| Crystal | System | Functional | Remark | Product Ge–Si distance for the shorter of the two bonds formed in the reaction [Å] | Newly formed Ge-Si bond length in the product (longer of two) [Å] |
|---|---|---|---|---|---|
| clean Si(001)-2×1 | reaction GeCl2(g) → GeCl2* (addition to dangling bonds; the Ge atom bridges the two sites) at neighbouring atoms of two dimers in one row (bare Si and bare Si), 2.36 nm² cell | r2SCAN+rVV10 | a state with two lone dangling bonds may have a lower, spin-polarized form | 2.47 | 2.50 |